Simulation summary

hexagonal Hf3Pt2FeAl3 [P-62m] by hybrid DFT (HSE06) => spin polarization around the Fermi energy -42.02 %, maximum site-projected spin moment 2.227 Bohr magnetons
monoclinic C2H9N4O4As [Cc] by SevenNet-0+D3(BJ) (machine-learned potential) => bulk elastic modulus 15 GPa